Computed values

| formula | case | theory | remark | result |
|---|---|---|---|---|
| Si27C18O45H54 model of organosilicate glass (SiCOH) with a methyl-to-silicon ratio of 2:3 | reaction Si-CH3 + NH3 → Si-NH2 + CH4 of one molecule with one Si-CH3 bond, after reaction at one Si–C bond (1.83 Å) chosen for its low-lying transition state, where the attacked Si had 3 O and 1 C neighbors and the leaving C had 3 H and 1 Si, at 110°, 110° and 113° to the bond | r²SCAN+rVV10 | the glass is a bond-switching model | Bader charge of the attacked Si 3.23 e; Bader charge of the molecule's N -1.65 e |
| amorphous hydrogenated silicon carbonitride (a-SiCN:H) containing 39 at.% hydrogen (Si36N22C28H54 model) | reaction Si-H + H2O → Si-OH + H2 of one molecule with one Si-H bond, at one 1.49 Å bond picked as typical, with the attacked Si bonded to 1 H and 3 C, and the leaving H to 1 Si, before the molecule comes | r²SCAN+rVV10 | the glass is a bond-switching model | Bader charge of the attacked Si 2.74 e; Bader charge of the leaving H -0.67 e |